DFT results

When tetragonal SrNb6O (P4/nmm) is calculated with r2SCAN+rVV10, the cell volume per atom is 17.9 Å³/atom.